Cs2KTaS4 (I-42m); DFT (PBE); heat of formation: -1.27 eV atom⁻¹